Computed values

Calculations on a Zn atom (bonded to 5 O at 2.03 to 2.43 Å) in amorphous indium gallium zinc oxide with an atomic ratio of In:Ga:Zn = 1:1:2 (sample 8, generated by quenching, no defect introduced) with LAK on r2SCAN geometries (remark: such values missed their lab check; a learned potential made the glass) yield a ⁶⁷Zn NMR quadrupolar coupling parameter C_Q of 29.9 MHz. With HSE06 on r2SCAN geometries, we obtain for a Zn atom (bonded to 4 O; 3.94 Å from the defect) at an O vacancy holding one H (charge +1; as H on metal; the missing O was bonded to 3 In and 1 Ga; nearest metals In at 2.3 Å, In at 2.4 Å, Ga at 2.4 Å, In at 2.5 Å and Ga at 2.8 Å) in amorphous indium gallium zinc oxide with an atomic ratio of In:Ga:Zn = 2:3:1 (remark: such values missed their lab check; a learned potential made the glass) a ⁶⁷Zn NMR quadrupolar coupling parameter C_Q of 22.4 MHz. Calculations on a Zn atom (bonded to 4 O; 3.61 Å from the defect) at interstitial H (charge -1; as H on metal; nearest metals Zn at 1.6 Å, Zn at 1.9 Å, In at 2.2 Å, Zn at 3.0 Å and Zn at 3.1 Å) in amorphous oxide of In and Zn in the atomic ratio 1:3 with DFT-r2SCAN (remark: such values missed their lab check; a learned potential made the glass; usually not the lowest form at this charge) yield a ⁶⁷Zn NMR quadrupolar coupling parameter C_Q of 10.9 MHz and an asymmetry parameter of the nuclear quadrupole interaction of 0.59. Calculations on a Zn atom (bonded to 4 O; 1.98 Å from the defect) at an O vacancy (charge +2; the missing O was bonded to 1 In and 3 Zn; nearest metals Zn at 2.0 Å, Zn at 2.5 Å, In at 2.5 Å, Zn at 2.9 Å and Zn at 3.2 Å) in amorphous InGaZnO4 of low density (4.75 g/cm³) with HSE06 on r2SCAN geometries (remark: such values missed their lab check; a learned potential made the glass; the sign means little, as η is near 1) yield a ⁶⁷Zn NMR quadrupolar coupling parameter C_Q of -11.9 MHz. With HSE06 on r2SCAN geometries, we obtain for a Zn atom (bonded to 4 O; to 5 O without the defect; 2.23 Å from the defect) at interstitial H (charge +1; as a hydroxyl; nearest metals Zn at 2.2 Å, In at 2.5 Å, In at 2.7 Å, Zn at 2.8 Å and Zn at 2.9 Å) in amorphous oxide of In and Zn in the atomic ratio 1:2 (remark: such values missed their lab check; a learned potential made the glass) a ⁶⁷Zn NMR quadrupolar coupling parameter C_Q of -26.0 MHz. Calculations on a Zn atom (bonded to 5 O at 1.98 to 2.31 Å) in amorphous oxide of Ga and Zn in the atomic ratio 1:5 (sample 5, generated by quenching, no defect introduced) with LAK on r2SCAN geometries (remark: such values missed their lab check; a learned potential made the glass) yield a ⁶⁷Zn NMR quadrupolar coupling parameter C_Q of -12.9 MHz. Calculations on a Zn atom (neighbours O at 1.83 and 2.01 Å; H at 1.54 Å; nearest metal Ga at 3.03 Å; 1.54 Å from the defect) at an O vacancy holding one H (charge +1; as H on metal; the missing O was bonded to 1 Ga and 3 Zn; nearest metals Zn at 2.0 Å, Zn at 2.0 Å, Ga at 2.1 Å, Zn at 2.1 Å and Ga at 3.2 Å) in amorphous oxide of Ga and Zn in the atomic ratio 1:1 with HSE06 on r2SCAN geometries (remark: such values missed their lab check; a learned potential made the glass) yield a ⁶⁷Zn NMR quadrupolar coupling parameter C_Q of 51.4 MHz and an asymmetry parameter of the nuclear quadrupole interaction of 0.81. With DFT-r2SCAN, we obtain for a Zn atom (bonded to 4 O; to 5 O without the defect; 3.97 Å from the defect) at an O vacancy holding two H (charge +2; as one H on metal and a hydroxyl; the missing O was bonded to 2 In and 1 Ga; nearest metals Ga at 1.7 Å, In at 2.3 Å, In at 2.9 Å, In at 3.3 Å and Zn at 3.4 Å) in amorphous indium gallium zinc oxide with an atomic ratio of In:Ga:Zn = 3:1:1 (remark: such values missed their lab check; a learned potential made the glass; includes a lasting rearrangement of the glass) a ⁶⁷Zn NMR quadrupolar coupling parameter C_Q of -21.9 MHz and an asymmetry parameter of the nuclear quadrupole interaction of 0.32. With LAK on r2SCAN geometries, we obtain for a Zn atom (bonded to 5 O at 1.95 to 2.42 Å) in amorphous indium gallium zinc oxide with an atomic ratio of In:Ga:Zn = 1:4:1 (sample 6, generated by quenching, no defect introduced) (remark: such values missed their lab check; a learned potential made the glass) a ⁶⁷Zn NMR quadrupolar coupling parameter C_Q of 20.8 MHz. Calculations on a Zn atom (bonded to 5 O at 1.92 to 2.33 Å) in amorphous In-Ga-Zn oxide (In:Ga:Zn = 1:3:6) (defect-free, quenched sample 6) with LAK on r2SCAN geometries (remark: such values missed their lab check; a learned potential made the glass) yield a ⁶⁷Zn NMR quadrupolar coupling parameter C_Q of -18.1 MHz. Calculations on a Zn atom (bonded to 5 O at 1.99 to 2.23 Å) in amorphous oxide of Ga and Zn in the atomic ratio 1:2 (sample 4, generated by quenching, no defect introduced) with r2SCAN with semicore states (remark: such values missed their lab check; a learned potential made the glass) yield a ⁶⁷Zn NMR quadrupolar coupling parameter C_Q of 16.9 MHz. With LAK on r2SCAN geometries, we obtain for a Zn atom (bonded to 4 O at 1.92 to 2.07 Å) in amorphous indium gallium zinc oxide with an atomic ratio of In:Ga:Zn = 2:1:2 (sample 6, generated by quenching, no defect introduced) (remark: such values missed their lab check; a learned potential made the glass) a ⁶⁷Zn NMR quadrupolar coupling parameter C_Q of -16.8 MHz. Calculations on a Zn atom (bonded to 5 O; to 4 O without the defect; 3.79 Å from the defect) at an O vacancy holding one H (charge -1; as H on metal; the missing O was bonded to 2 In and 2 Zn; nearest metals In at 1.7 Å, In at 2.0 Å, Zn at 2.3 Å, Zn at 2.9 Å and Ga at 3.6 Å) in amorphous indium gallium zinc oxide with an atomic ratio of In:Ga:Zn = 5:1:3 with DFT-r2SCAN (remark: such values missed their lab check; a learned potential made the glass; it may ionize in a larger cell; metals trap two of the electrons, and in HSE06 such forms are almost never as stable as charge +1) yield a ⁶⁷Zn NMR quadrupolar coupling parameter C_Q of -16.7 MHz and an asymmetry parameter of the nuclear quadrupole interaction of 0.85. Calculations on a Zn atom (bonded to 5 O at 1.95 to 2.45 Å) in amorphous oxide of Ga and Zn in the atomic ratio 2:1 (sample 6, generated by quenching, no defect introduced) with r2SCAN with semicore states (remark: such values missed their lab check; a learned potential made the glass) yield a ⁶⁷Zn NMR quadrupolar coupling parameter C_Q of 26.4 MHz. With HSE06 on r2SCAN geometries, we obtain for a Zn atom (neighbours O at 1.99, 2.01 and 2.03 Å; H at 1.66 Å; nearest metal Zn at 2.77 Å; 1.66 Å from the defect) at an O vacancy with one H 4.1 Å away (charge -1; as H on metal; the missing O was bonded to 2 In and 2 Zn; the metals nearest to the vacant site are Zn at 1.6 Å, In at 1.8 Å, In at 2.5 Å, In at 3.1 Å and Zn at 3.3 Å) in amorphous oxide of In and Zn in the atomic ratio 1:1 (remark: such values missed their lab check; a learned potential made the glass; metals trap two of the electrons, and in HSE06 such forms are almost never as stable as charge +1) a ⁶⁷Zn NMR quadrupolar coupling parameter C_Q of 20.5 MHz and an asymmetry parameter of the nuclear quadrupole interaction of 0.78. Calculations on a Zn atom (bonded to 5 O at 1.88 to 2.32 Å) in amorphous In-Ga-Zn oxide (In:Ga:Zn = 2:1:3) (defect-free, quenched sample 6) with LAK on r2SCAN geometries (remark: such values missed their lab check; a learned potential made the glass) yield a ⁶⁷Zn NMR quadrupolar coupling parameter C_Q of -31.8 MHz. Calculations on a Zn atom (bonded to 5 O; 2.43 Å from the defect) at interstitial H (charge -1; as a hydroxyl; nearest metals Ga at 2.4 Å, Zn at 2.4 Å, In at 2.7 Å, Ga at 3.0 Å and Ga at 3.0 Å) in amorphous indium gallium zinc oxide with an atomic ratio of In:Ga:Zn = 1:3:2 with LAK on r2SCAN geometries (remark: such values missed their lab check; a learned potential made the glass; metals trap two of the electrons, and in HSE06 such forms are almost never as stable as charge +1) yield a ⁶⁷Zn NMR quadrupolar coupling parameter C_Q of 16.0 MHz. Calculations on a Zn atom (bonded to 4 O; 3.33 Å from the defect) at an O vacancy holding one H (charge +1; as H on metal; the missing O was bonded to 2 In and 1 Zn; nearest metals Zn at 2.0 Å, In at 2.1 Å, In at 2.5 Å, Zn at 2.8 Å and Zn at 3.2 Å) in amorphous oxide of In and Zn in the atomic ratio 1:5 with DFT-r2SCAN (remark: such values missed their lab check; a learned potential made the glass) yield a ⁶⁷Zn NMR quadrupolar coupling parameter C_Q of 17.1 MHz and an asymmetry parameter of the nuclear quadrupole interaction of 0.82. Calculations on a Zn atom (bonded to 5 O; 3.32 Å from the defect) at interstitial H (charge -1; as H on metal; nearest metals Zn at 1.7 Å, In at 1.9 Å, Zn at 2.2 Å, Zn at 3.3 Å and Zn at 3.3 Å) in amorphous indium gallium zinc oxide with an atomic ratio of In:Ga:Zn = 5:1:6 with HSE06 on r2SCAN geometries (remark: such values missed their lab check; a learned potential made the glass; usually not the lowest form at this charge) yield a ⁶⁷Zn NMR quadrupolar coupling parameter C_Q of -26.1 MHz. Calculations on a Zn atom (bonded to 4 O at 1.92 to 2.08 Å) in amorphous oxide of Ga and Zn in the atomic ratio 5:1 (sample 7, generated by quenching, no defect introduced) with LAK on r2SCAN geometries (remark: such values missed their lab check; a learned potential made the glass) yield a ⁶⁷Zn NMR quadrupolar coupling parameter C_Q of -13.7 MHz. With r2SCAN with semicore states, we obtain for a Zn atom (bonded to 6 O at 1.99 to 2.36 Å) in amorphous indium gallium zinc oxide with an atomic ratio of In:Ga:Zn = 1:2:1 (sample 7, generated by quenching, no defect introduced) (remark: such values missed their lab check; a learned potential made the glass) a ⁶⁷Zn NMR quadrupolar coupling parameter C_Q of -22.1 MHz. Calculations on a Zn atom (bonded to 4 O at 1.92 to 2.02 Å) in amorphous In-Zn oxide (In:Zn = 5:1) (defect-free, quenched sample 7) with r2SCAN with semicore states (remark: such values missed their lab check; a learned potential made the glass) yield a ⁶⁷Zn NMR quadrupolar coupling parameter C_Q of -14.9 MHz. Calculations on a Zn atom (with a share of the trapped electrons; neighbours O at 2.05, 2.11, 2.11 and 2.33 Å; nearest metal Ga at 2.41 Å; 5.27 Å from the defect) at interstitial H (charge -1; as a hydroxyl; nearest metals Ga at 2.3 Å, In at 2.6 Å, In at 2.8 Å, In at 2.8 Å and Ga at 3.0 Å) in amorphous In-Ga-Zn oxide (In:Ga:Zn = 3:1:2) with HSE06 on r2SCAN geometries (remark: such values missed their lab check; a learned potential made the glass; it may ionize in a larger cell; metals trap two of the electrons, and in HSE06 such forms are almost never as stable as charge +1) yield a ⁶⁷Zn NMR quadrupolar coupling parameter C_Q of -12.3 MHz and an asymmetry parameter of the nuclear quadrupole interaction of 0.41. Calculations on a Zn atom (bonded to 4 O; 3.51 Å from the defect) at an O vacancy holding one H (charge -1; as H on metal; the missing O was bonded to 1 In and 2 Ga; nearest metals Ga at 1.9 Å, Ga at 2.0 Å, In at 2.3 Å, In at 3.0 Å and Zn at 3.5 Å) in amorphous indium gallium zinc oxide with an atomic ratio of In:Ga:Zn = 2:1:1 with HSE06 on r2SCAN geometries (remark: such values missed their lab check; a learned potential made the glass; it may ionize in a larger cell; metals trap two of the electrons, and in HSE06 such forms are almost never as stable as charge +1; the sign means little, as η is near 1) yield a ⁶⁷Zn NMR quadrupolar coupling parameter C_Q of -23.3 MHz.